Computed values

| compound | space group | system | theory | remark | result |
|---|---|---|---|---|---|
| FeCo5 | - | film, in (010) orientation,, around 10 Å in thickness | HSE06 | - | total magnetic moment per atom 2.05 μB per atom |
| marcasite-type ruthenium dinitride | - | Ni at the Ru position (NiRu), sublattice concentration 1/8 | GGA-PBEsol | - | energy of substitution 0.16 eV |
| WMoS2Te2 | R3m | Bi at the S position (BiS) (next to 3 Mo), sublattice concentration 1/8 | rVV10 | doubtful: the moment doesn't fit the electron count, so bands are partly filled on this k-mesh | net μ_spin per cell 0.555 μB; highest spin moment of any atom 0.074 μB |
| Pb2CdSn2S5 | R-3m | (11-20) surface, 6.1 Å film | r²SCAN | - | mean nearest-neighbour distance 2.574 Å; z_max − z_min of the slab's atomic positions 4.155 Å; minimum interatomic distance 2.372 Å |